We ran GGA-PBE on the scandium aluminum gallium nitride Sc2AlGaN4 (No. 6) and found that its calculated smallest direct gap is 2.667 eV.

When Hf3LaPbLiO9 (No. 156) is calculated with HSE06@PBE, the calculated smallest direct gap is 6.070 eV.

When the sodium lithium tantalum oxide NaLiTa2O4 (No. 164) is calculated with r²SCAN, the calculated smallest direct gap is 1.943 eV.

When CTiO4 (No. 141) is calculated with GGA-PBEsol, the calculated smallest direct gap is 2.057 eV.

When ZrOS (F-43m) (on the lattice of CeOS) is calculated with WC, the calculated smallest direct gap is 1.287 eV.

We ran r²SCAN on the strontium zirconium hafnium oxide Sr3ZrHf2O9 (No. 123) (-2.25% isotropic strain within the (110) plane) and found that its calculated smallest direct gap is 4.249 eV.

We ran HSE06 on a sheet of MoSe2 (on the lattice of MoS2) and found that its calculated smallest direct gap is 2.457 eV.

Experiment gives Al2SiO5 (P-1) a band gap of 9.4 eV (kyanite, 300 K, normal-incidence specular reflectance). When kyanite (Al2SiO5) (P-1) is calculated with RPBE, the calculated smallest direct gap is 5.790 eV.